The (010) surface of InGa2As2Sb [Cm] (8.4 Å film) was studied in HSE06, where its surface energy γ equals 0.53 J m-2.
The (10-10) surface of scandium zirconium nitride (Sc2ZrN3) [P-3m1, No. 164] (13.8 Å film) was studied in PET-MAD-S 1.6 (machine-learned potential), where its surface energy γ equals 2.97 J m-2.
The (110) surface of Hf2MoRu [P4/mmm] (4.6 Å film) was studied in r2SCAN+SOC (remark: doubtful: it includes the strain energy of another functional's geometry), where its surface energy γ equals 2.27 J m-2.
Ag2GeS2Te (100) [Imm2, No. 44] (8.3 Å film) was studied in r2SCAN, where its surface energy γ equals 0.28 J m-2.
intermetallic V3W2Mo3 (010) [Immm, No. 71] (8.7 Å film) was studied in PET-OMAD-S (machine-learned potential), where its surface energy γ equals 3.03 J m-2.
Within MACE-MPA-0 (machine-learned potential), intermetallic WNi3Zn2 (101) [P4/mmm, No. 123] (12.9 Å film) is found to have a surface energy γ of 2.02 J m-2.
Within PBEsol, the (100) surface of CaPdAgSi2 [I-4m2] (4.2 Å film) is found to have a surface energy γ of 1.14 J m-2.
The (001) surface of ScNbSi [P4/nmm] (14.6 Å film) was studied in BLYP (remark: doubtful: it includes the strain energy of another functional's geometry), where its surface energy γ equals 0.98 J m-2.
The (110) surface of indium selenide (In3Se4) [C2/m, No. 12] (3.8 Å film) was studied in PBEsol, where its surface energy γ equals 0.27 J m-2.
The (001) surface of cesium protactinium fluoride (Cs2PaF7) [C2/c, No. 15] (7.0 Å film) was studied in r2SCAN, where its surface energy γ equals 0.19 J m-2.
The (101) surface of MoCr8 [I4/mmm] (10.8 Å film) was studied in HSE06 (remark: doubtful: it includes the strain energy of another functional's geometry), where its surface energy γ equals 3.82 J m-2.
The (111) surface of palladium phosphide (Pd2P) [Fm-3m, No. 225] (19.6 Å film) was studied in HSE06 (remark: doubtful: it includes the strain energy of another functional's geometry), where its surface energy γ equals 0.61 J m-2.
The (110) surface of rubidium telluride (Rb2Te5) [C2/m, No. 12] (6.7 Å film) was studied in r2SCAN, where its surface energy γ equals 0.14 J m-2.
The (110) surface of HgGeSe [Pmn21] (13.3 Å film) was studied in r2SCAN (remark: doubtful: it includes the strain energy of another functional's geometry), where its surface energy γ equals 0.20 J m-2.
The (100) surface of tantalum vanadium carbide (Ta3V2C5) [C2/m, No. 12] (4.4 Å film) was studied in PBEsol, where its surface energy γ equals 3.92 J m-2.
Within SevenNet-0 (machine-learned potential), the (11-20) surface of KIrF6 (potassium hexafluoroiridate(V)) [R-3m, No. 166] (15.2 Å film) is found to have a surface energy γ of 0.06 J m-2.
Within LDA, C54 titanium digermanide (001) (10.9 Å film) (remark: doubtful: it includes the strain energy of another functional's geometry) is found to have a surface energy γ of 1.91 J m-2.
The (10-10) surface of iridium platinum telluride (IrPtTe6) [R-3, No. 148] (9.4 Å film) was studied in r2SCAN, where its surface energy γ equals 0.49 J m-2.
The (110) surface of calcium tin selenide (Ca3SnSe4) [P4/mmm, No. 123] (8.8 Å film) was studied in HSE06, where its surface energy γ equals 0.36 J m-2.
The (100) surface of MnNi4Ge [C2/m] (15.0 Å film) was studied in HSE06 (remark: doubtful: it includes the strain energy of another functional's geometry), where its surface energy γ equals 1.59 J m-2.
intermetallic Y5Cu4Al (110) [P4/mmm, No. 123] (9.7 Å film) was studied in HSE06 (remark: doubtful: it includes the strain energy of another functional's geometry), where its surface energy γ equals 1.16 J m-2.
The (11-20) surface of RuIr3 [R-3m] (5.4 Å film) was studied in PET-OMat-S (machine-learned potential), where its surface energy γ equals 2.90 J m-2.
The (100) surface of strontium zinc antimonide (Sr2ZnSb2) [Cmc21, No. 36] (9.2 Å film) was studied in r2SCAN+D3(BJ)-ATM, where its surface energy γ equals 0.86 J m-2.
The (10-10) surface of copper iron aluminum oxide (Cu2FeAlO4) [P-3m1, No. 164] (4.9 Å film) was studied in r2SCAN+rVV10 (remark: doubtful: it includes the strain energy of another functional's geometry), where its surface energy γ equals 1.05 J m-2.
intermetallic Ca2Mg2Cu (11-20) [R-3m, No. 166] (7.8 Å film) was studied in r2SCAN, where its surface energy γ equals 0.71 J m-2.
Within HISS, intermetallic Fe5Ir (110) [P4/mmm, No. 123] (7.9 Å film) (remark: doubtful: it includes the strain energy of another functional's geometry) is found to have a surface energy γ of 2.21 J m-2.
Li6S2Se (101) [I4/mmm, No. 139] (11.9 Å film) was studied in r2SCAN (remark: doubtful: it includes the strain energy of another functional's geometry), where its surface energy γ equals 0.51 J m-2.
The (0001) surface of cadmium antimonide (CdSb2) [P-3m1, No. 164] (16.4 Å film) was studied in r2SCAN, where its surface energy γ equals 0.80 J m-2.
The (001) surface of NbCoGe [Pnma] (14.2 Å film) was studied in SevenNet-l3i5 (machine-learned potential), where its surface energy γ equals 2.06 J m-2.
Within PET-OMat-S (machine-learned potential), the (010) surface of vanadium carbide (V3C2) [Cmcm, No. 63] (4.6 Å film) is found to have a surface energy γ of 3.44 J m-2.
Within PET-OMat-S (machine-learned potential), intermetallic Ta7Mo (11-20) [R-3m, No. 166] (11.5 Å film) is found to have a surface energy γ of 2.29 J m-2.
Within PBEsol, intermetallic ZrW4Mo5 (101) [P4/mmm, No. 123] (9.3 Å film) is found to have a surface energy γ of 3.56 J m-2.